Computed values

A Co dopant on a Zn site (Co_Zn) (12-fold site) in Hf3Zn3N (space group #227) (sublattice concentration 1/12) was studied in r2SCAN meta-GGA, where its lattice parameter a equals 11.91 Å, its average distance from the dopant site to its 12 nearest neighbors equals 2.788 Å and its change in average atomic volume equals -0.781 %.

Within SOGGA, a (110) film of HfPtPb (about 11 Å thick, with Si for the outermost Pb) is found to have an electronic DOS in a window of about ±0.2 eV centered on the Fermi energy of 0.397 states/eV per atom.

Within r2SCAN meta-GGA, Sn2HgO2Cl2 (space group C2/m) is found to have a compression modulus of 22 GPa.

A neutral Te vacancy (V_Te) in Cu2GaAlTe4 (space group #121) (32-atom cell, chemical potentials of the pure elements) was studied in MACE-MPA-0 (machine-learned potential), where its defect formation enthalpy ΔHf equals 2.6 eV.

FeNi5 (space group #47) was studied in PET-OMat-S (machine-learned potential), where its compression modulus equals 183 GPa.

A free-standing 2D crystal of VSb3Se8 (space group #166) (number of layers: 2) was studied in r2SCAN meta-GGA, where its magnetic moment per atom equals 0.2 μB/atom.

Within r2SCAN+SOC, a (001)-oriented surface of AuAgSn2 (space group #11) (21.1 Å thick) (remark: doubtful) is found to have an electronic DOS in a window of about ±0.2 eV centered on the Fermi energy of 0.366 states/eV per atom.

Within BEEF-vdW, PtAu (space group #166) is found to have an electronic DOS in a window of about ±0.4 eV centered on the Fermi energy of 0.696 states/eV per atom.

Within HSE06 hybrid DFT, neutral H in an interstitial position (H_i) in Mg8Rh2Au (space group #2) (33-atom cell, chemical potentials of the pure elements) (remark: doubtful: it includes the strain energy of another functional's geometry) is found to have a defect formation enthalpy ΔHf of -0.2 eV.

Hf2MnRh (space group P4/mmm) was studied in OFR2, where its electronic DOS in a window of about ±0.4 eV centered on the Fermi energy equals 0.415 states/eV per atom.

Within HSE12s, a free-standing 2D crystal of GeI2 (space group #164) (number of layers: 4) is found to have an E_vac − E_VBM of 6.2 eV.

Within r2SCAN+D3(BJ), a Zr dopant on a Mo site (Zr_Mo) in 2H-MoSe2 (sublattice concentration 1/8) is found to have an energy of substitution of -0.7 eV.

Within r2SCAN meta-GGA, a (100)-oriented surface of Rh5Ge2Si (space group #55) (13.4 Å thick) is found to have an electronic DOS in a window of about ±0.2 eV centered on the Fermi energy of 0.620 states/eV per atom.

Within r2SCAN meta-GGA, a (010)-oriented surface of Ti3VO8 (space group #71) (9.7 Å thick) is found to have a conduction band minimum below the vacuum level of 6.2 eV.

Within r2SCAN meta-GGA, a (010)-oriented surface of InAl4As2Sb3 (space group #8) (8.5 Å thick) is found to have a surface energy σ of 0.6 J m-2.

Within HISS+SOC, a (11-20)-oriented film of TlCdInBr6 (about 10 Å thick, with iodine in place of the outermost bromine) is found to have a conduction band minimum below the vacuum level of 3.7 eV.